With r2SCAN+rVV10, we obtain for monoclinic Tl₂MnCl₄ (P2₁/m, monoclinic) a ρ of 5.04 g/cm3, a decomposition energy ΔE_d (compound minus competing phases) of 47 meV/atom and a cohesive energy (E_coh) of 3.30 eV atom⁻¹.
With r2SCAN, we obtain for triclinic Bi₂FeO₆ (P-1, triclinic) a ρ of 6.96 g/cm3, a decomposition energy ΔE_d (compound minus competing phases) of 43 meV/atom and a cohesive energy (E_coh) of 4.08 eV atom⁻¹.
Calculations on orthorhombic MnNi₅ (Cmmm, orthorhombic) with r2SCAN yield a ρ of 8.78 g/cm3, a decomposition energy ΔE_d (compound minus competing phases) of 7 meV/atom and a cohesive energy (E_coh) of 4.53 eV atom⁻¹.
Calculations on monoclinic La₅S₇ (C2/m, monoclinic) with r2SCAN yield a ρ of 4.69 g/cm3, a decomposition energy ΔE_d (compound minus competing phases) of 25 meV/atom, a cohesive energy (E_coh) of 5.84 eV atom⁻¹ and a density of states at the Fermi level of 0.15 per eV per atom. Experiment gives La5S7 (phase not stated) a density of 4.87 g/cm³ (x-ray).
With r2SCAN+U, we obtain for monoclinic lanthanum(III) molybdate (C2/c, monoclinic) a ρ of 4.87 g/cm3 and a decomposition energy ΔE_d (compound minus competing phases) of -6 meV/atom. In experiments on it, the density is 4.77 g/cm³ (given as specific gravity).
With r2SCAN, we obtain for monoclinic Nb₂Se₃ (P2₁/m, monoclinic) a ρ of 6.80 g/cm3, a decomposition energy ΔE_d (compound minus competing phases) of 38 meV/atom, a cohesive energy (E_coh) of 5.09 eV atom⁻¹ and a density of states at the Fermi level of 0.40 per eV per atom. When it is measured, the density is 7.012 g/cm³ (Mo2S3 type, X-ray density, X-ray diffraction).
Calculations on rhombohedral CuNbO₃ (R-3, rhombohedral) with r2SCAN yield a ρ of 5.97 g/cm3, a decomposition energy ΔE_d (compound minus competing phases) of 106 meV/atom and a cohesive energy (E_coh) of 5.84 eV atom⁻¹.
With r2SCAN+rVV10, we obtain for hexagonal Mg(SH)I (P6₃mc, hexagonal) a ρ of 3.37 g/cm3, a decomposition energy ΔE_d (compound minus competing phases) of 20 meV/atom and a cohesive energy (E_coh) of 3.11 eV atom⁻¹.
With r2SCAN, we obtain for olivine-type CaYGaO₄ a ρ of 4.43 g/cm3, a decomposition energy ΔE_d (compound minus competing phases) of -16 meV/atom and a cohesive energy (E_coh) of 6.02 eV atom⁻¹.
With r2SCAN, we obtain for monoclinic lanthanum diselenide (P2₁/c, monoclinic) a ρ of 6.23 g/cm3, a decomposition energy ΔE_d (compound minus competing phases) of -7 meV/atom and a cohesive energy (E_coh) of 5.02 eV atom⁻¹.
With r2SCAN, we obtain for β-La₂WO₆ (P2₁2₁2₁, orthorhombic) a ρ of 7.40 g/cm3, a decomposition energy ΔE_d (compound minus competing phases) of 7 meV/atom and a cohesive energy (E_coh) of 6.92 eV atom⁻¹.
With r2SCAN, we obtain for VFe4Co (P4/mmm) a ρ of 7.78 g/cm3, a decomposition energy ΔE_d (compound minus competing phases) of 20 meV/atom, a cohesive energy (E_coh) of 4.81 eV atom⁻¹ and a density of states at the Fermi level of 0.50 per eV per atom.
Calculations on trigonal RbCu₃O₂ (P-3m1, trigonal) with r2SCAN yield a ρ of 4.38 g/cm3, a decomposition energy ΔE_d (compound minus competing phases) of 10 meV/atom and a cohesive energy (E_coh) of 3.80 eV atom⁻¹.
With revTPSS, we obtain for orthorhombic Sc₂TiPt₃ (Immm, orthorhombic) a ρ of 11.55 g/cm3 and a density of states at the Fermi level of 0.50 per eV per atom.
Calculations on Be2C (Fm-3m) with r2SCAN yield a ρ of 2.47 g/cm3, a decomposition energy ΔE_d (compound minus competing phases) of -289 meV/atom and a cohesive energy (E_coh) of 5.36 eV atom⁻¹. In the lab, it shows a density of 2.42 g/cm³ and a cohesive energy of 5.12 eV per atom (cubic, atomization energy from thermochemical data at 298 K).
Calculations on B6O (R-3m) with r2SCAN yield a ρ of 2.62 g/cm3, a decomposition energy ΔE_d (compound minus competing phases) of -41 meV/atom and a cohesive energy (E_coh) of 6.47 eV atom⁻¹. As measured, B6O (R-3m) has a density of 2.64 g/cm³ (B4C type, powder).
With revTPSS, we obtain for MnFe2Co3 (P4/mmm) a ρ of 8.49 g/cm3 and a density of states at the Fermi level of 0.28 per eV per atom.
With r2SCAN, we obtain for Sc2S (R-3m) a ρ of 3.28 g/cm3, a decomposition energy ΔE_d (compound minus competing phases) of 47 meV/atom, a cohesive energy (E_coh) of 5.04 eV atom⁻¹ and a density of states at the Fermi level of 0.71 per eV per atom.
With r2SCAN, we obtain for monoclinic Th₄B₂C₅ (C2/m, monoclinic) a ρ of 9.71 g/cm3, a decomposition energy ΔE_d (compound minus competing phases) of -5 meV/atom, a cohesive energy (E_coh) of 7.26 eV atom⁻¹ and a density of states at the Fermi level of 0.18 per eV per atom.
With r2SCAN+rVV10, we obtain for tetragonal ordered BeTe₀.₇₅S₀.₂₅ (P-4m2, tetragonal) a ρ of 4.63 g/cm3, a decomposition energy ΔE_d (compound minus competing phases) of 72 meV/atom and a cohesive energy (E_coh) of 3.85 eV atom⁻¹.
With r2SCAN, we obtain for orthorhombic Y₂TeSe₂ (Immm, orthorhombic) a ρ of 4.77 g/cm3, a decomposition energy ΔE_d (compound minus competing phases) of 9 meV/atom and a cohesive energy (E_coh) of 5.14 eV atom⁻¹.
Calculations on tetragonal Ca₅Ni₂As (I4/mcm, tetragonal) with r2SCAN yield a ρ of 3.24 g/cm3, a decomposition energy ΔE_d (compound minus competing phases) of 69 meV/atom, a cohesive energy (E_coh) of 3.26 eV atom⁻¹ and a density of states at the Fermi level of 0.36 per eV per atom.
Calculations on rhombohedral Ni₄Al₃Ge (R-3m, rhombohedral) with r2SCAN yield a ρ of 6.83 g/cm3, a decomposition energy ΔE_d (compound minus competing phases) of 53 meV/atom, a cohesive energy (E_coh) of 4.68 eV atom⁻¹ and a density of states at the Fermi level of 0.34 per eV per atom.
With r2SCAN+rVV10, we obtain for cubic promethium oxide (Ia-3, cubic) a ρ of 6.74 g/cm3 and a decomposition energy ΔE_d (compound minus competing phases) of 7 meV/atom. As measured, it has a density of 6.85 g/cm³ (C-form (cubic)).
Calculations on tetragonal ordered Ge₀.₅Si₀.₅S₂ (I-4, tetragonal) with r2SCAN+rVV10 yield a ρ of 2.81 g/cm3, a decomposition energy ΔE_d (compound minus competing phases) of -1 meV/atom and a cohesive energy (E_coh) of 4.11 eV atom⁻¹.
Calculations on rhombohedral Sc₂GeI₂ (R-3m, rhombohedral) with r2SCAN+D4 yield a ρ of 4.84 g/cm3 and a decomposition energy ΔE_d (compound minus competing phases) of -42 meV/atom.
Calculations on trigonal BaMgO₂ (P3₁21, trigonal) with r2SCAN yield a ρ of 4.74 g/cm3, a decomposition energy ΔE_d (compound minus competing phases) of 55 meV/atom and a cohesive energy (E_coh) of 5.17 eV atom⁻¹.
With r2SCAN, we obtain for alpha-gallium germanium telluride a ρ of 5.21 g/cm3, a decomposition energy ΔE_d (compound minus competing phases) of -2 meV/atom and a cohesive energy (E_coh) of 3.29 eV atom⁻¹. Experiment gives GaGeTe (R-3m) a density of 5.46 g/cm³ (rhombohedral, calculated from lattice parameters, X-ray).
With r2SCAN, we obtain for Sr2Pd4Sn3 (P-62m) a ρ of 7.69 g/cm3, a decomposition energy ΔE_d (compound minus competing phases) of 51 meV/atom, a cohesive energy (E_coh) of 4.00 eV atom⁻¹ and a density of states at the Fermi level of 0.54 per eV per atom.
With PBEsol, we obtain for Au2TiIn (Fm-3m) a ρ of 13.09 g/cm3, a decomposition energy ΔE_d (compound minus competing phases) of 61 meV/atom and a density of states at the Fermi level of 0.51 per eV per atom.
With r2SCAN, we obtain for Ca5ZnO6 (C2/m) a ρ of 3.84 g/cm3, a decomposition energy ΔE_d (compound minus competing phases) of 57 meV/atom and a cohesive energy (E_coh) of 5.30 eV atom⁻¹.
With r2SCAN+rVV10, we obtain for monoclinic V₅Te₈ (C2/m, monoclinic) a ρ of 6.57 g/cm3, a decomposition energy ΔE_d (compound minus competing phases) of 18 meV/atom, a cohesive energy (E_coh) of 3.99 eV atom⁻¹ and a density of states at the Fermi level of 0.39 per eV per atom.